Simulation summary

hydrogenated amorphous silicon carbon nitride (SiCN:H) with 39 at.% H (model composition Si₃₆N₂₂C₂₈H₅₄), reaction Si-C + H2O → Si-OH + H-C of one molecule with one Si-C bond, at one 1.92 Å bond picked for a low transition state, with the attacked Si bonded to 2 N and 2 C, and the leaving C to 1 H and 3 Si at angles of 93°, 102° and 146° to the bond, before the molecule comes
functional: r²SCAN+rVV10
remark: the glass is a bond-switching model
Bader atomic charge Q of the attacked silicon centre: 2.87 e
leaving C Bader charge: -2.11 e

hydrogenated amorphous silicon carbide (a-SiC:H, 42 at.% H, Si₄₀C₄₄H₆₀ cell), reaction Si-H + NH3 → Si-NH2 + H2 of one molecule with one Si-H bond, at one 1.49 Å bond picked as typical, with the attacked Si bonded to 2 H and 2 C, and the leaving H to 1 Si, at the transition state
functional: r²SCAN+rVV10
remark: the glass is a bond-switching model
Bader atomic charge Q of the attacked silicon centre: 2.78 e
leaving H Bader charge: -0.52 e
net atomic charge of the molecule's N from Bader analysis: -1.52 e
Bader charge on the transferred H atom: 0.41 e